DFT results

Within DD-PBE0 on r2SCAN geometries, a single interstitial Co atom in a-In2O3 (charge q = +3, EF − E_VBM = Eg/2, mean of the per-cell minimum-energy sites) (remark: not checked against measurements; a learned potential made the glass) is found to have a solution energy relative to a free Co atom of -7.18 eV.